Calculated properties

Bi3Sr2Cs5 (I4/mmm)
functional: PET-OMat-S+D3(BJ) (machine-learned potential)
Hill shear modulus: 7.58 GPa
Hill Young's modulus EH: 19.18 GPa
C11: 23.92 GPa
C12: 9.34 GPa
C13: 8.20 GPa
C33: 23.24 GPa

In2SeS (R3m), sheet, 2 layers
functional: PBE+D3(BJ)
remark: doubtful
ionization potential (IP): 6.02 eV

SnSi13 (R3), neutral xenon interstitial defect (Xe_i), 42-atom cell
functional: DFT-PBEsol
calculated gap between the highest occupied and lowest unoccupied levels: 0.000 eV

CuPdSi2Ge2 (R3m)
functional: DFT-PBE
enthalpy of formation: 0.00 eV per atom

HfMgB4 (Pmmm), neutral boron-site vacancy (VB) (site 1 of 2), 24-atom cell
functional: DFT (r2SCAN)
mean radial displacement of the defect's first coordination shell (positive outward): 0.165 angstrom
largest host-atom relaxation distance: 0.244 angstrom

SnPbO2 (Imma), (110) face, 7.9 Å film
functional: PET-MAD-S 1.6 (machine-learned potential)
specific surface energy: 0.51 J/m2

PdRb2C2 (P-3m1), (11-20) face, 5.3 Å film
functional: DFT-PBE
remark: doubtful: it includes the strain energy of another functional's geometry
specific surface energy: 0.22 J/m2

diamond cubic Si (Fd-3m)
functional: RPBE
calculated maximum gap around the Fermi energy: 0.700 eV
calculated gap between the highest occupied and lowest unoccupied levels: 0.700 eV
measured: band gap 1.14 eV (diamond)

Ir2MgO4 (Fd-3m), neutral oxygen-site vacancy (VO), 28-atom cell
functional: DFT-PBEsol
calculated maximum gap around the Fermi energy: 0.540 eV
calculated gap between the highest occupied and lowest unoccupied levels: 0.540 eV

Mg3Cd (Pm-3m), (111) surface, 7.5 Å film
functional: DFT (LDA)
average distance from each atom to its closest neighbor: 3.056 angstrom
height difference between the highest and lowest nuclei in the film: 5.233 angstrom
shortest interatomic contact: 3.044 angstrom

MgCd3Pb2O8 (R-3m)
functional: DFT (r2SCAN)
remark: doubtful: it includes the strain energy of another functional's geometry
enthalpy of formation: -1.36 eV per atom

Be2Cd2HgTe5 (R3m), (11-20) surface, 6.4 Å film
functional: PBE+D3(BJ)
calculated smallest valence-to-conduction band gap at the same k-point: 1.585 eV

rock-salt ScN, neutral nitrogen self-interstitial (N_i), 54-atom cell
functional: DFT-PBE
average DOS within approximately ±0.4 eV of the Fermi level: 0.084 states/eV per atom

3R-WS2 (R3m), substitutional molybdenum impurity at the tungsten site (MoW), 1 in 16
functional: hybrid DFT (HSE06)
calculated maximum gap around the Fermi energy: 1.436 eV
calculated gap between the highest occupied and lowest unoccupied levels: 1.436 eV
measured: undoped WS2 (3R, R3m): optical gap 2.07 eV

zinc-blende BAs, (110) face, 5.1 Å film
functional: PBEsol+D3
vacuum work function: 5.38 eV

Na3Cl2Br (P-6m2), neutral antisite chlorine on the bromine sublattice (ClBr), 24-atom cell, from the pure elements
functional: DFT (r2SCAN)
remark: doubtful: it includes the strain energy of another functional's geometry
E_f: -0.34 eV

wurtzite AlN (P63mc), (11-20) surface, 9.4 Å film
functional: hybrid DFT (HSE06)
calculated energy band gap: 4.17 eV
measured: bulk AlN (2H, P63mc): band gap 6.2 eV (300 K)

InAlSb2 (P3m1), neutral Al-on-In antisite, 36-atom cell, from the pure elements
functional: PET-OMat-S (machine-learned potential)
E_f: -0.11 eV

MoW2Si6 (Immm), substitutional germanium impurity at the silicon site (GeSi) (next to 2 Mo, 5 Si and 3 W), 5.56% Ge
functional: DFT-PBE
average DOS within approximately ±0.4 eV of the Fermi level: 0.143 states/eV per atom

GaTlTe2 (I4/mcm), (101) face, 10.5 Å film
functional: DFT (LDA)
calculated smallest valence-to-conduction band gap at the same k-point: 0.845 eV

SiGeO4 (Cmmm)
functional: optB88-vdW
remark: doubtful: it includes the strain energy of another functional's geometry
enthalpy of formation: -2.22 eV per atom

ZnHgCd3Se5 (Cm)
functional: DFT (r2SCAN)
lattice constant a: 7.402 angstrom
unit-cell parameter b: 21.37 angstrom
lattice parameter c: 7.408 angstrom

RbC8 (P6/mmm), (10-10) surface, 17.2 Å film
functional: DFT (LDA)
average DOS within approximately ±0.2 eV of the Fermi level: 0.430 states/eV per atom

SnTiHf4Si2O16 (P-4m2)
functional: DFT (LDA)
bulk modulus B: 230 GPa